Calculated properties

Q: What does r2SCAN+rVV10 give for an oxygen dopant on a nitrogen site in h-boron nitride (No. 194)?
A: The nearest-neighbor O-B distance (charge state 0) is 1.45 Å, the O dopant offset from the lattice site at q = 0 is 0.17 Å, the nearest-neighbor O-B distance (charge state -1) is 1.42 Å and the O dopant offset from the lattice site at q = -1 is 0.34 Å.